DFT results

Within r²SCAN, Mn2Te3O9 (space group P2_12_12_1) is found to have a shear modulus of 33 GPa and a Young's modulus of 85 GPa.
Zn3Cd12LaNTe15 (space group R3m) was studied in HSEsol, where its density equals 5.89 g/cm³ and its energy above competing phases equals 64 meV/atom.
potarite (PdHg) (space group P4/mmm) was studied in r²SCAN, where its density equals 14.57 g/cm³, its energy above competing phases equals -24 meV/atom, its cohesive energy equals 2.51 eV/atom and its states at Fermi level equals 0.25 per eV per atom. Measurements on it find a density of 15.09 g/cm³ (potarite, calculated from cell, X-ray).
Ni4GeB(114) surface (space group Pnma) (treated as non-magnetic) was studied in r²SCAN, where its surface energy equals 1.77 J/m².
Within r²SCAN, ordered Hf0.5Zr0.5FeRuSi(001) surface (space group P-4m2) (treated as non-magnetic) (remark: may be polar) is found to have a surface energy of 2.66 J/m².
Cr2Ni8O11 (space group P-1) was studied in r2SCAN+U, where its bulk modulus equals 195 GPa.
Within r2SCAN+rVV10, the (010) surface of GeSi11C12 (space group Pm) is found to have a semilocal electron affinity of 3.41 eV and a semilocal ionisation energy of 5.92 eV.
Within r2SCANh, CaHgSn2S6O24 (space group R3) is found to have a formation energy of -1.57 eV per atom.